Simulation summary

Compound, Space group, System, Functional, Ionisation energy [eV]
trigonal TiP2O6F2, No. 164, "2D slab, 1 layer", HISS, 9.8